Crystal, Symmetry, Theory, V/N [Å³ per atom]
B1 Sb1, #216, PET-OMAD-S (machine-learned potential), 17.8